DFT results

formula	space group	case	functional	electron work function [eV]
MoCo2B4	Immm	(001)-oriented surface, 18.5-Å-thick slab	r2SCAN meta-GGA	5.1